Calculated properties

compound & space group & case & functional & surface formation energy [J/m^2] \\
\hline
hexagonal cesium dithionate (Cs2S2O6) & P63mc & (21-30) surface & r2SCAN+rVV10 & 0.31 \\
(331)-oriented cubic Ni2BeAl surface & Fm-3m & spin-unpolarized & r²SCAN & 2.19 \\